{"formula": "*CH3OH → *CH2OH + *H on CH3*-precovered Ru(0001), 5.9 CH3* nm⁻²", "case": "surface cell area 1.02 nm²", "xc": "RPBE//rev-vdW-DF2", "remark": "the reactant is unbound in this method, so this means little", "activation energy from the adsorbed reactant [eV]": 0.91}